DFT results

Within HSE06 hybrid DFT, B4NP2As (010) [Cm] (7.6 Å film) is found to have an electron affinity (EA) of 4.22 eV. Ba5SrSO5 [Cm] was studied in r²SCAN+D3(BJ)-ATM, where its atomic volume equals 22.3 Å³/atom. LaZr8 (001) [I4/mmm] (6.8 Å film) was studied in r²SCAN+SOC, where its work function φ equals 3.42 eV. Ga2SnBi2 (101) [I4/mmm] (7.5 Å film) was studied in PBEsol+D3 (remark: doubtful: it includes the strain energy of another functional's geometry), where its specific surface energy equals 0.62 J/m^2.